Simulation summary

Compound, Space group, System, Theory, Formation energy [eV atom⁻¹], expt.
Ni3Ga2Ge, C2/m, -, r2SCAN, -0.34, -
Ti2GeWN6, Pna2_1, -, r2SCAN, -0.87, -
Ca5Fe6O14, Cmc2_1, -, r2SCAN, -2.31, -
Si3O4N2H2, C2/c, -, r²SCAN+rVV10, -2.03, -
CuGaO, C2/m, -, r2SCAN, -1.16, -
ordered TiGe0.5Si1.5, C222_1, -, r2SCAN, -0.47, -
CaPtGa2O5, P2_1/m, -, r2SCAN, -1.89, -
CoGeNS2, P2_1, -, r²SCAN+rVV10, -0.27, -
NdPd3H4, P-421m, -, HSE06+D3, -0.55, -
CuTiO2, C2/m, -, r²SCAN+U, -2.19, -
Sc2SnS4, P2/m, -, r²SCAN+rVV10, -1.67, -
Sr3Y2P4, C2/m, -, r2SCAN, -1.48, -
Fe4Ge3, C2/m, -, r2SCAN, 0.08, -
MgCN2 (magnesium cyanamide), I-42d, -, r²SCAN+rVV10, -0.69, MgCN2 (R-3m): formation enthalpy = -60.3 kcal/mol (298 K)
FeNbO2F4, Pc, -, r²SCAN+U+rVV10, -2.82, -
Sc2S3 (scandium(III) sulfide), R-3m, non-spin-polarized, r²SCAN+rVV10, -2.14, "Sc2S3 (Fddd): formation enthalpy = -1171.5 kJ/mol, or -2.4284 eV/atom (298 K)"
BCN, R-3m, -, r2SCAN, -0.91, -
LiMgAs, F-43m, -, HSE06, -0.85, -
BiGaTiS5, P3, -, r²SCAN+rVV10, -0.92, -
NaRa4B3N6, Im-3m, -, r2SCAN, -1.06, -
Cs5Li3Al6TiF30, Cm, -, r2SCAN, -3.60, -
Ni3Sb4, P2/m, non-spin-polarized, r²SCAN+rVV10, -0.21, -
In2VAsSe6, P21/m, -, r²SCAN+rVV10, -0.59, -
HgReO3, Pm-3m, -, r²SCAN+rVV10, -1.06, -
AuRhGe2S6, Pm, -, r²SCAN+rVV10, -0.38, -
Cs5AuSn4, I-4, -, r2SCAN, -0.37, -
Li2Hf2NbN5, Cmcm, non-spin-polarized, r2SCAN, -1.47, -
ZrSi2N4, P61, -, r2SCAN, -1.34, -
HfSn3O5, P2_1/c, -, r²SCAN+rVV10, -2.21, -
AlSnTaO6, P21212, -, r²SCAN+rVV10, -2.79, -
ThMn12-type YFe12, -, -, r2SCAN, 0.03, -
Fe3ScO6, Ia-3, -, r²SCAN+U, -2.21, -